Computed values

P2Se6Sn3 (P-3, No. 147) was studied in DFT (r2SCAN), where its lattice constant a equals 7.291 Å, its c-axis lattice parameter equals 6.590 Å, its crystal density equals 4.882 g/cc, its nearest-neighbor distance averaged over all atoms equals 2.466 Å and its mean nearest-neighbour (NN) distance of tin for a coordination number of 6 equals 3.058 Å.
Rh substituting for Ge in Hf3Ge2 (P4/mbm) (1 in 12) was studied in DFT (r2SCAN), where its lattice constant a equals 7.113 Å, its c-axis lattice parameter equals 3.715 Å, its mean dopant-site bond length (CN = 9) equals 2.770 Å and its volume change per atom equals 0.257 %.
Pb substituting for Ga (3-fold site) in Ba5Ga5Sn (P-6m2) (1 in 20) was studied in DFT (r2SCAN), where its lattice constant a equals 6.029 Å, its c-axis lattice parameter equals 11.01 Å, its mean dopant-site bond length (CN = 3) equals 2.903 Å and its volume change per atom equals 1.116 %.
Within DFT (r2SCAN), As_Si in ordered Sn0.125Ge0.625Si0.25 (Amm2, No. 38) (1 in 8) is found to have a lattice constant a of 4.063 Å, a b-axis length of 8.158 Å, a c-axis lattice parameter of 11.51 Å, a mean dopant-site bond length (CN = 4) of 2.565 Å and a volume change per atom of 1.307 %.
Zn substituting for Si in β-Y2Si2O7 (C2/m) (1 in 6) was studied in hybrid DFT (HSE06), where its lattice constant a equals 6.828 Å, its b-axis length equals 9.231 Å, its c-axis lattice parameter equals 4.816 Å, its mean dopant-site bond length (CN = 4) equals 1.913 Å and its volume change per atom equals 3.518 %.
Y_Ca in Ca2Pd9Sb4 (P-3m1, No. 164) (25% Y) was studied in DFT (r2SCAN), where its lattice constant a equals 4.507 Å, its c-axis lattice parameter equals 16.28 Å, its mean dopant-site bond length (CN = 14) equals 3.201 Å and its volume change per atom equals -0.028 %.
Within DFT (r2SCAN), GaMgPd2 (P4/mmm, No. 123) is found to have a lattice constant a of 4.207 Å and a c-axis lattice parameter of 3.372 Å.
Mg2ZrO4 (C2/m) was studied in hybrid DFT (HSE06), where its lattice constant a equals 10.96 Å, its b-axis length equals 3.326 Å, its c-axis lattice parameter equals 5.140 Å, its crystal density equals 3.763 g/cc, its nearest-neighbor distance averaged over all atoms equals 1.982 Å and its conventional unit cell angle β equals 106.3 degrees.
Within DFT (r2SCAN), Ir substituting for Pt in CoPtNi2 (P4mm) (1 in 8) is found to have a lattice constant a of 2.614 Å, a c-axis lattice parameter of 6.995 Å, a mean dopant-site bond length (CN = 12) of 2.604 Å and a volume change per atom of -0.216 %.
Within DFT (r2SCAN), CrAl (Fd-3m) is found to have a lattice constant a of 6.036 Å.
Te_P in AuPSr (Pmmm, No. 47) (12.5% Te) was studied in DFT (r2SCAN), where its lattice constant a equals 4.376 Å, its b-axis length equals 4.370 Å, its c-axis lattice parameter equals 7.564 Å, its mean dopant-site bond length (CN = 3) equals 2.764 Å and its volume change per atom equals 3.476 %.
Within DFT (r2SCAN), ordered AlP0.25As0.25Sb0.5 (I-4, No. 82) is found to have a lattice constant a of 5.879 Å and a c-axis lattice parameter of 11.69 Å.